Computed values

r²SCAN run on Li on W's site in amorphous WSi2, mean over sites (remark: not checked against measurements; a learned potential made the glass; some hops don't start from their lowest state; sites were chosen for an easy hop of the host's atom) finished: E_bind to an adjacent W vacancy (> 0 for attraction) = 0.20 eV, migration barrier into a neighboring W vacancy = 0.59 eV, Ea(vacancy hop) − Ea(W self-hop), from barrier difference minus vacancy binding = -2.20 eV
RPBE on r²SCAN geometries run on Sb-for-W substitution in amorphous W50Si20N30, mean over sites (remark: not checked against measurements; a learned potential made the glass; some hops differ from the host atom's; only 1 site gave a value; sites were chosen for an easy hop of the host's atom) finished: E_bind to an adjacent W vacancy (> 0 for attraction) = 0.60 eV, Ea(vacancy hop) − Ea(W self-hop), from barrier difference minus vacancy binding = -1.62 eV